First-principles data

NbAl3 intermetallic (space group I4/mmm, No. 139), iron diffusion by exchange with a vacancy, on Al's site, paired with a vacancy of Al by DFT-r2SCAN (remark: not checked against measurements; activation energies built on it missed their lab check) => in-plane migration barrier, (001) plane 1.29 eV, upper-bound activation energy for migration in three dimensions 1.38 eV, highest saddle-point energy for solute jumps, relative to the most stable solute–vacancy pair 1.29 eV
InP (indium phosphide) (space group F-43m, No. 216), interstitial H at the In core of the 30° Shockley partial, Burgers vector 1/6⟨112⟩, line along ⟨110⟩, glide plane (111), core structure: glide set, with its core atoms paired along the line, one defect per 16.7 Å of line by DFT-r2SCAN (remark: this method missed its lab check in Si; includes the potential of a charged line, which depends on the cell) => binding energy to the dislocation in charge state +1 (positive = attractive) 1.27 eV
non-crystalline In–Ga–Zn oxide with [In]:[Ga]:[Zn] = 2:3:1, Zn atom (bonded to 4 O; 3.53 Å from the defect) at an O vacancy (charge 0; the missing O was bonded to 2 In and 1 Ga; nearest metals Ga at 1.5 Å, In at 1.7 Å, In at 2.5 Å, Ga at 2.8 Å and Zn at 3.1 Å) by DFT-r2SCAN (remark: such values missed their lab check; a learned potential made the glass) => nuclear quadrupole coupling constant C_Q of ⁶⁷Zn 6.9 MHz, quadrupole asymmetry parameter η 0.72
reaction ZrCp2Cl2* + AlCl2* → ZrCp2Cl* + AlCl3* on Al-terminated D023-ZrAl3(110) by harmonic transition-state theory on optB88-vdW//rev-vdW-DF2 (remark: the same calculation in rev-vdW-DF2 missed its lab check on barriers) => log10 of the reverse rate coefficient in s⁻¹ per surface site at 300 °C, for unit coverages of the reacting species 9.1
reaction AlH3(N(CH3)3)* → AlH3* + N(CH3)3* on Rh(111) precovered with 1.3 hfac per nm², 1.57 nm² cell, hfac: hexafluoroacetylacetonate by optB88-vdW//rev-vdW-DF2 (remark: the same calculation in rev-vdW-DF2 missed its lab check on clean surfaces' barriers; only an estimate, as no saddle converged) => apparent activation barrier, referenced to the gas-phase reactant -1.77 eV
the aqueous cleavage of the Hf-O bond of Hf(OH)3-OHf(OH)3 (a cluster model of HfO2) by F⁻, 6 further explicit waters, etchant at 1 mol/L, a path on which the metal first binds the new group by ωB97M-V/C-PCM//B3LYP-D4 (remark: this method missed its lab check; the change with temperature is unreliable; the metal has fewer neighbors than in many solids, so may react far more easily than its film; the metal may hold too few waters; ωB97M-V's barriers on metals are below measured ones; forms with a further bridge, which can be much lower, were left out) => decadic logarithm of the Eyring–Polanyi rate per bond in s⁻¹ at 80 °C with etchant at 1 mol dm⁻³ 5.7
gaseous Ti(C15H39N4Si3)(NHtBu) (C15H39N4Si3 has SMILES C[Si](C)(C)[N-]CCN(CC[N-][Si](C)(C)C)CC[N-][Si](C)(C)C), from the crystal with space group Cc, 2 formula units per primitive cell, hypothetical packing copied from the Zr analogue, an ordered model of a disordered crystal by r2SCAN on an unrelaxed geometry taken from a crystal => S = 1 − S = 0 energy difference 199 kJ mol⁻¹
NiSi2 (space group Fm-3m), Rh migration by the vacancy mechanism, on Si's site, paired with a vacancy of Si by optB86b-vdW on r2SCAN geometries (remark: not checked against measurements; a lower, disordered structure isn't counted; may not be converged with the cell's size) => solute–vacancy binding enthalpy at 0 K (positive when the pair is bound) -0.31 eV
hydroxylated β-Ga2O3(010) surface (5.8 terminal OH nm⁻², 5.8 bridging OH nm⁻²), reaction O-H* + ZrCp(NMe2)3 → O-Zr(C5H5)(NMe2)2* + HNMe2 (first ligand exchange), 1.37 nm² cell by RPBE//r2SCAN+rVV10 (remark: not checked against measurements) => precursor-state adsorption energy before reaction (negative = bound) 0.43 eV, E_rxn (separated products vs. separated reactants) -0.13 eV, ΔE_rxn from the separated reactants to the separated products, at the most favourable site found 0.49 eV, reaction energy to the adsorbed product state, referenced to the separated reactants, before desorption 0.94 eV, ΔE_des of the gaseous product -1.07 eV
3C-SiC (space group F-43m, No. 216), interstitial platinum, charge +2, no free-carrier scattering by r2SCAN + T-matrix and Boltzmann transport (remark: this method missed its lab check on dopants that give free carriers; the defect's scattering is probably a little low; may not be converged in the phonon mesh) => phonon thermal conductivity at room temperature and a defect density of 1 × 10¹⁷ cm⁻³ 500 W/m·K, k_L (300 K, defect conc. 1e18 cm⁻³) 468 W/m·K, κ_ph (T = 300 K, n_def = 1 × 10¹⁹ cm⁻³) 338 W/m·K, lattice heat conductivity for 1 × 10²⁰ defects per cubic centimetre at room temperature 130 W/m·K
CHOH* → CH* + OH* on the Si-terminated HfSi(210) surface (b < c < a) by optB88-vdW//rev-vdW-DF2 (remark: the same calculation in rev-vdW-DF2 missed its lab check) => E_TS − E_IS, with the adsorbed reactant as initial state 0.17 eV
rearranged form of amorphous Si3N4 with NH2 and NH, one impact of a neutral 50 eV Ar atom, incident along the normal, on a line that passes 1.32 Å from N 3.1 Å below the top and 1.86 Å from N 2.8 Å below the top, slab at 0 K by r2SCAN molecular dynamics (remark: the slab is thin for this impact; one trajectory, not a mean; a learned potential made the glass) => kinetic energy of the atoms remaining in or on the target in the last MD frame (294 fs) 8.41 eV, increase in potential energy at the end of the 294 fs run 19.72 eV, cumulative energy removed by heat-bath damping at the end of the run (t = 294 fs) 20.33 eV
diamond cubic Si (space group Fd-3m, No. 227), defect pair of a substitutional tin atom and a substitutional gold atom, charge 0, spin 1/2, about Cs symmetry, nucleus: Si with 4 Si at 2.36 to 2.37 Å, 3.82 Å from the atom with the most spin, mean of 2 alike by PBEsol on HSE06 geometries => ∫(ρ↑ − ρ↓) dV over the atom's Voronoi cell 0.018 electrons
Hf0.5Zr0.5O2 + 6.25 at.% Sr (cation basis), orthorhombic Pbca, antipolar, with 3.12% of O sites empty to balance the dopant charge, clamped to the polar phase's (111) plane at -2% biaxial strain, in its own lowest orientation, one quasi-random Hf15Zr15Sr2O62 cell by HSE06 on r2SCAN+rVV10 geometries (remark: not checked against measurements) => computed energy band gap (counting any defect levels) 5.6 eV
amorphous Ga-Zn oxide (Ga:Zn = 1:5), O atom (bonded to 2 Ga and 1 Zn; 3.52 Å from the defect) at an O vacancy holding one H (charge +1; as H on metal; the missing O was bonded to 1 Ga and 3 Zn; nearest metals Ga at 1.8 Å, Zn at 2.1 Å, Zn at 2.6 Å, Zn at 2.8 Å and Ga at 3.2 Å) by LAK on r2SCAN geometries (remark: such values missed their lab check; a learned potential made the glass) => C_Q (e²qQ/h) of ¹⁷O 5.15 MHz
clean MgO(100) surface, ordered monolayer of the amine C8H19N (R-NH2 → RNH2*, R = octyl), 3.25 molecules per nm², 2 per cell by rev-vdW-DF2 (remark: this kind of calculation missed its lab check; such tilts were far too large) => average angle between the molecular tails and the surface normal 55 deg
Cu (space group Fm-3m), cleavage through a sheet of Sn on Cu sites in the (111) plane, 9.04 Sn per nm² or 1 per 2 primitive cells of the plane, neutral cell, cut between atomic planes 2.06 Å apart, with Sn on the relaxed surface after cleaving by DFT-r2SCAN => WF (of the face with Sn) 3.9 eV
monolayer α-In2Se3-type In2SeTe2 whose planes run Te, In, Se, In, Te from the bottom, relaxed from a polar start, fourfold metal below and sixfold above by DFT (LDA) (remark: not checked against measurements) => E_VBM − E_vac (top side) -5.730 eV, CBM vs. vacuum (top surface) -4.876 eV
a-In-Zn-O (cation ratio In:Zn = 1:2), O atom (bonded to 2 In and 1 Zn; 2.90 Å from the defect) at an O vacancy with one H 2.4 Å away (charge -1; as H on metal; the missing O was bonded to 2 In and 2 Zn; the metals nearest to the vacant site are In at 1.8 Å, Zn at 2.2 Å, In at 2.4 Å, Zn at 2.4 Å and Zn at 3.5 Å) by HSE06 on r2SCAN geometries (remark: such values missed their lab check; a learned potential made the glass; it may ionize in a larger cell; metals trap two of the electrons, and in HSE06 such forms are almost never as stable as charge +1) => C_Q (e²qQ/h) of ¹⁷O 6.62 MHz
holmium-doped HfO2 in the polar Pca2_1 phase, Ho on 6.25% of cation sites with compensating V_O on 1.56% of O sites, stress-free, one quasi-random Hf30Ho2O63 cell, single domain, axis 1 the long one and 3 along the polarization as counted from fluorite by DFT (LDA) (remark: not checked against measurements) => stiffness tensor element c11 408 GPa, stiffness tensor element c22 399 GPa, stiffness tensor element c33 390 GPa, stiffness tensor element c23 137 GPa, stiffness tensor element c13 134 GPa, stiffness tensor element c12 168 GPa
hydroxylated anatase TiO2(001), with 4.7 terminal OH per nm², N atom (in C11H24HfN3; bonded to 2 C and Hf; N-C 1.44 to 1.45 Å, N-Hf 2.01 Å) of reacted HfCp(NMe2)3 (turned into C11H24HfN3 (with H from the slab, on O)), coverage 0.78 per nm² by r2SCAN ΔSCF on r2SCAN+rVV10 geometries (remark: not checked against measurements; the real surface's full reconstruction is left out; other products may be lower) => core-level N 1s binding-energy shift relative to N bonded to 2 C and Hf in gaseous HfCp(NMe2)3, a mean over 3 such atoms -0.17 eV, initial-state N 1s binding energy shift vs. N bonded to 2 C and Hf in gas-phase HfCp(NMe2)3, mean of 3 such atoms 0.88 eV, final-state contribution to the N 1s core-level shift vs. N bonded to 2 C and Hf in gas-phase HfCp(NMe2)3, averaged over 3 such atoms -1.05 eV
wurtzite ZnO with 1 Be for Zn in 16 formula units, stress-free by r2SCAN+rVV10 (remark: not checked against measurements; the wurtzite cell's phonons weren't tested) => energy relative to the rock-salt phase -210.6 meV per formula unit
interstitial oxygen in amorphous In2O3, mean over sites by DFT-r2SCAN (remark: a learned potential made the glass; not checked against measurements, and a related check on crystals missed; the RPA puts such levels lower in energy) => transition level (0/2−) below E_c 0.53 eV
ordered Ga0.5Al0.5Sb (space group P-4m2, No. 115), molybdenum replacing gallium, an ordered alloy by r2SCAN+rVV10 (remark: this charge state isn't settled) => nearest-neighbour Mo–Sb distance, charge state 0 2.70 Å, displacement of Mo from the lattice site in charge state 0 0.14 Å, nearest-neighbour Mo–Sb distance, charge state -1 2.62 Å, displacement of Mo from the lattice site in charge state -1 0.02 Å
amorphous In-Zn oxide (In:Zn = 5:1), nearest metal to an H on metal at an O vacancy holding one H (charge -1; with two electrons trapped on metals) by HSE06 ΔSCF on r2SCAN geometries (remark: not checked against measurements; a learned potential made the glass; most sites may ionize in a larger cell; some sites aren't minima in HSE06; most sites are probably less stable than at charge +1) => 1-standard-deviation spread of the In 3d XPS chemical shift over the 11 sites at which that atom is indium 0.32 eV
clean AlN(10-10) surface, ordered monolayer of the thiol C2H6S (R-SH → RS* + H*, R = ethyl, H* on a surface anion), 2.59 molecules per nm², 2 per cell by BEEF-vdW on rev-vdW-DF2 geometries (remark: not checked against measurements) => ΔE_rxn per molecule (vs uncoated surface + gas, negative if favourable) -2.87 eV
an intermediate of the gas-phase ligand exchange ScCl3 + In(CH3)3 → Sc(CH3)Cl2 + In(CH3)2Cl, singlet, with both the old and the new bonds by ωB97X-D3(BJ) => entropy relative to the separated reactants at 298 K and 1 bar -179.3 J/(mol K), total Hirshfeld charge of the reactant 1 fragment -0.18 e
amorphous In-Ga-Zn oxide (In:Ga:Zn = 2:1:3), O atom (bonded to 3 In and 1 Ga; 2.23 Å from the defect) at interstitial H (charge -1; as a hydroxyl; nearest metals Zn at 2.5 Å, Zn at 2.5 Å, In at 2.7 Å, Ga at 2.7 Å and Zn at 3.2 Å) by DFT-r2SCAN (remark: not checked against measurements; a learned potential made the glass; it may ionize in a larger cell; metals trap two of the electrons, and in HSE06 such forms are almost never as stable as charge +1; without the cell's charged background, about 0.2 eV higher per unit of positive charge; with the core hole its sign may differ) => O 1s XPS binding energy shift (initial-state approximation) referenced to the mean of all O sites in the defect-free film -0.22 eV, initial-state chemical shift of the O 1s XPS binding energy from the same atom's defect-free value -0.18 eV
reaction Zr(cyclo[C(CH2)CHCHCHCH])(MeCp)* → Zr(MeCp)* + cyclo[C(CH2)CHCHCHCH]* on Si-terminated ZrSi2(021) (axes c < a < b) by RPBE//rev-vdW-DF2 (remark: a lower path, on which other bonds change too, may exist; only an estimate, as no saddle converged) => E_TS − E_IS, with the adsorbed reactant as initial state 1.45 eV
AlN (wurtzite), Ca content 16.7% and Ti content 16.7% of cation sites, (0001) film at 0% biaxial strain, one quasi-random Al32Ca8Ti8N48 cell, uniform polarization reversal through the layered hexagonal structure by r2SCAN+rVV10 => average anion displacement during polarization switching, measured against the cations 1.138 Å, path-averaged effective charge of an anion -3.04 e
CCHCHC* dissociation into CHCHC* and C* on Pt(111) by harmonic transition-state theory on RPBE//rev-vdW-DF2 => log10 k_fwd (s⁻¹) at 200 °C -6.0, log10 k_fwd (s⁻¹) at 300 °C -2.6, log10 k_fwd (s⁻¹) at 400 °C -0.2, log10 of the reverse rate coefficient in s⁻¹ per surface site at 300 °C, for unit coverages of the reacting species 1.7
(001)-oriented ferroelectric PbZr0.5Ti0.5O3 film (P4mm) sandwiched between short-circuited VN(001) electrodes, 17 cation planes thick, ending in PbO, ordered alloy, rock-salt VN strained to fit the film, abrupt single-domain model, at the interface that the polarization points toward by r2SCAN+rVV10 (remark: not checked against measurements) => interfacial separation (outermost film cations to first electrode plane) 2.71 Å, buckling of the first electrode layer 0.29 Å, Bader charge summed over the near half of the electrode, per interface area -0.84 e/nm², ⟨q_Bader⟩ of the film's outermost O atoms -1.22 e, furthest extent of the film's oxygen beyond its last cation layer towards the electrode -0.20 Å